DFT results

AgScPo2 in #156 by r²SCAN+rVV10 → enthalpy of formation -0.60 eV per atom
silver copper gallium oxide AgCuGa2O4 in #187 by r2SCAN → enthalpy of formation -1.47 eV per atom
Zr2CN in #166 by r2SCAN → enthalpy of formation -1.50 eV per atom
Ni25Si9N in P3, no spin by r2SCAN → enthalpy of formation -0.38 eV per atom
LiCuSe2 in Pnnm by r²SCAN+rVV10 → enthalpy of formation -0.60 eV per atom
LuAuGe in P63mc by r2SCAN → enthalpy of formation -0.82 eV per atom
yttrium thorium phosphide Y3ThP4 in #65 by r²SCAN+rVV10 → enthalpy of formation -1.86 eV per atom
lithium uranium niobium oxide LiUNbO6 in #14 by r2SCAN → enthalpy of formation -3.00 eV per atom
lanthanum silver oxide LaAgO2 in #166 by r2SCAN → enthalpy of formation -2.37 eV per atom
FeB-type LaSi in Pnma by r2SCAN → enthalpy of formation -0.80 eV per atom [experiment: formation enthalpy -130 kJ/mol (298 K)]
titanium nitride Ti3N2 in #167 by PBEsol → enthalpy of formation -1.63 eV per atom
ZrCuSiAs in P4/nmm by revTPSS → enthalpy of formation -0.72 eV per atom
hafnium nitride Hf8N5 in #115 by r2SCAN → enthalpy of formation -1.48 eV per atom
AgAsSe2 in #166 by r2SCAN → enthalpy of formation -0.08 eV per atom [experiment: AgAsSe2 (phase not stated): formation enthalpy -54.4 kJ/mol (298 K, EMF)]
scheelite-type yttrium orthoarsenate by r²SCAN+rVV10 → enthalpy of formation -2.68 eV per atom
sulphotsumoite (Bi3Te2S) by r2SCAN → enthalpy of formation -0.22 eV per atom
Rb2GeSe3 in #12 by r²SCAN+rVV10 → enthalpy of formation -1.03 eV per atom
SrIn in Fdd2 by r²SCAN+rVV10 → enthalpy of formation -0.56 eV per atom
sodium cobalt silicide NaCo2Si3 in #63 by r²SCAN+rVV10 → enthalpy of formation -0.27 eV per atom
CdMgSeS in #33 by r2SCAN → enthalpy of formation -1.17 eV per atom
LiNd(SeO4)2 in P-1 by r2SCAN → enthalpy of formation -1.65 eV per atom
gamma′-tetranickel nitride by r2SCAN → enthalpy of formation 0.09 eV per atom
magnesium zinc titanium oxide Mg18Zn8TiO27 in #166 by r2SCAN → enthalpy of formation -2.51 eV per atom
Ba4Cu intermetallic in #64 by optB86b-vdW → enthalpy of formation 0.01 eV per atom
In4GeSb2Te in #121 by r²SCAN+rVV10 → enthalpy of formation -0.20 eV per atom
Al2SeO6 in Pnnm by r2SCAN → enthalpy of formation -2.08 eV per atom
In15WSb8P8 in #5 by r²SCAN+rVV10 → enthalpy of formation -0.15 eV per atom
CaC2-type cerium dicarbide by r2SCAN → enthalpy of formation -0.31 eV per atom [experiment: formation enthalpy -97.1 kJ/mol (tetragonal, 298 K)]
Ni13Al4Sb2Si2O28 in C2/m by r²SCAN+U → enthalpy of formation -1.94 eV per atom
CaFe2O4-type La2BaO4 by r2SCAN → enthalpy of formation -3.43 eV per atom
indium vanadium oxide In3VO6 in #148 by r2SCAN → enthalpy of formation -2.01 eV per atom
zirconium tin oxide Zr3SnO8 in #215 by r2SCAN → enthalpy of formation -3.23 eV per atom